Computed values

compound; space group; system; functional; remark; result
Hf2 N1 Ti1; P63/mmc; -; PBEsol; without LO-TO splitting; top optical phonon 506 cm-1
ordered Mg0.5Zn0.5Se; Cm; -; HSE06; -; "transverse speed of sound in a polycrystal 2.303 km/s; elastic Debye temperature 263.6 K"
Fe1 O3 V1; R3; -; MS1; doubtful: it includes the strain energy of another functional's geometry; energy of formation -1.99 eV/atom
Li3Sc3Ag3AlGa2; Imm2; -; HSE06; -; volume 16.7 Å³/atom
Al1 Ca1 Dy1 Ir2; C2; -; r²SCAN; -; "density of states within about 0.4 eV of the Fermi level 0.672 states/eV per atom; spin polarisation near the Fermi level -31.96 %; largest spin moment on one atom 4.889 μB"
La1 Se2; Immm; under biaxial strain of +2.25% in the (010) plane; r2SCAN+D3(BJ)-ATM; -; static permittivity 15.9
Ca1 O1 Se1 Zn1; P63mc; -; HSE06; -; volume 18.9 Å³/atom
Ba1 Bi1 I1 Sr1; R3m; -; HISS; -; "calculated smallest direct gap 1.918 eV; hole mass (harmonic mean over directions) 0.522 m_e; shear modulus (Hill average) 12.07 GPa; Young's modulus (Hill average) 30.42 GPa; elastic constant C11 41.81 GPa; elastic constant C12 14.26 GPa"